crystal	symmetry	functional	remark	result
Be₃HgS₃Se	P3m1, trigonal	r2SCAN meta-GGA	-	volume 17.6 A^3/atom
Hg₃Cu	I4/mmm, tetragonal	HSE06 hybrid DFT	without LO-TO splitting	ω_max(Γ) 101 cm-1